Simulation summary

Within PBEsol, Sr2ScNbO6 [Amm2] is found to have an E_f of -3.19 eV atom⁻¹.